Computed values

LDA+SOC gives TiRuNi2Ge2 (space group P4mm) a calculated energy band gap of 0.00 eV.

PET-MAD-S 1.6+D3(BJ) (machine-learned potential) gives CdHgSeTe (space group Pmm2) ((010)-plane biaxial strain: +2%) a cell volume per atom of 32.4 Å3/atom.

r²SCAN gives Sc2NaInSe4 (space group P2/m) a formation energy of -1.59 eV atom⁻¹.

PBEsol gives Ta3Pd (space group Cmmm) (at 8 GPa) a calculated energy band gap of 0.00 eV.